transition-state theory on r2SCAN+rVV10 run on bare Cu(111), reaction [C4H10O3Si]* + Ru(tmm)(CO)3 → [C4H10O3Si]Ru(tmm)(CO)2* + CO (Ru(tmm)(CO)3 = tricarbonyl(trimethylenemethane)ruthenium) at a full inhibitor layer of butyltrihydroxysilane (bound by Si(nBu)(OH)3 → SiC4H11O3* + ½ H2; 5.4 per nm²), less one molecule per cell,, 1.48 nm² cell, gas at 10 Pa (remark: not checked against measurements; a lower path may exist; from a constrained structure, not a true saddle; the reference layer relaxed to a lower form; with estimated vibrations) finished: base-10 logarithm of the Arrhenius A factor for reaction from the adsorbed precursor state in s⁻¹ at 250 °C = 12.6, log10 of the rate constant from the adsorbed state in s⁻¹ at 250 °C = -27.3
transition-state theory on r2SCAN+rVV10 run on bare Ru(0001) surface, reaction [C6H5FN]* + Ru(tmm)(CO)3 → [C6H5FN]Ru(tmm)(CO)2* + CO (Ru(tmm)(CO)3 = tricarbonyl(trimethylenemethane)ruthenium) at a full inhibitor layer of FC6H4NH2 (bound by FC6H4NH2 → C6H5NF* + ½ H2; 2.5 per nm²), less one molecule per cell,, 1.57 nm² cell, gas at 10 Pa (remark: not checked against measurements; from a constrained structure, not a true saddle; with estimated vibrations) finished: base-10 logarithm of the Arrhenius A factor for reaction from the adsorbed precursor state in s⁻¹ at 250 °C = 13.1, log10 of the rate constant from the adsorbed state in s⁻¹ at 250 °C = 1.8
transition-state theory on r2SCAN+rVV10 run on pristine TiN(100), reaction MoF6 → MoF5* + F* at a full inhibitor layer of acetic acid (bound by AcOH → C2H3O2* + ½ H2; 5.6 per nm²), 1.78 nm² cell, gas at 10 Pa (remark: not checked against measurements; each molecule is taken to wait as the bound ion; from a constrained structure, not a true saddle; the adsorbed precursor is ionized, so this holds only at about one per cell; the inhibitors move aside, over an unknown barrier; the top may be a constrained point on the way into the layer; with estimated vibrations) finished: base-10 logarithm of the Arrhenius A factor for reaction from the adsorbed precursor state in s⁻¹ at 400 °C = 10.8, log10 of the rate constant from the adsorbed state in s⁻¹ at 400 °C = 1.9, log10 of the one-way (forward) rate per site in s⁻¹ at 400 °C, with no reverse reaction = 1.8